* Fe2Co3Si (space group Cmmm): DFT-r2SCAN lowest antisite pair formation energy -0.18 eV
* NbPt (space group Pmma), (001) surface: DFT-r2SCAN vacuum work function 4.99 eV